First-principles data

We ran PBE on alpha-NaAlO2 (space group R-3m) (+1% uniaxial strain along [1-100], other dimensions held) (remark: without LO-TO splitting) and found that its top optical phonon is 645 cm-1.
We ran SevenNet-l3i5 (machine-learned potential) on ordered CdS₀.₈Se₀.₂ (space group C2/m) (remark: without LO-TO splitting) and found that its top optical phonon is 249 cm-1.